The reaction O-H* + Hf(MeCp)2Me2 → O-Hf(MeCp)Me2* + MeCpH (Hf(MeCp)2Me2 = dimethylbis(methylcyclopentadienyl)hafnium) at a full inhibitor layer of acetylacetone (enol) (bound by Hacac + OH* → C5H7O2* + H2O; 3.3 per nm²) on amorphous HfO2 with 6.7 OH per nm² (1.19 nm² cell, gas at 10 Pa) was studied in transition-state theory on rev-vdW-DF2//r2SCAN+rVV10 (remark: not checked against measurements; from a constrained structure, not a true saddle; one patch of a glass that a learned potential made; the final products' energy is unknown; with estimated vibrations), where its log10 of the net rate per site in s⁻¹, ignoring competing reactions (150 °C) equals -53.7, its log10 of the net rate per site in s⁻¹, ignoring competing reactions (250 °C) equals -44.0 and its log10 of the net rate per site in s⁻¹, ignoring competing reactions (350 °C) equals -37.3.
Within transition-state theory on ωB97M-V//r2SCAN+rVV10, the reaction Hf(MeCp)2Me(OMe) → Hf(MeCp)2(OMe)* + Me* (opening one of the surface's Si-O bonds; Hf(MeCp)2Me(OMe) = methoxo(methyl)bis(methylcyclopentadienyl)hafnium) on amorphous SiO$_{2}$ dried to 1.4 free OH per nm², with strained Si atoms exposed (1.45 nm² periodic slab, gas held at 10 Pa) (remark: r2SCAN+rVV10 missed its lab check on sticking probabilities; a higher saddle may lie on the way; one patch of a glass that a learned potential made; the slab has a lower form) is found to have a log10 of the net rate per site in s⁻¹, ignoring competing reactions (150 °C) of 2.2, a log10 of the net rate per site in s⁻¹, ignoring competing reactions (250 °C) of 3.8, a log10 of the net rate per site in s⁻¹, ignoring competing reactions (350 °C) of 4.0 and a log10 of the net rate per site in s⁻¹, ignoring competing reactions (450 °C) of 3.8.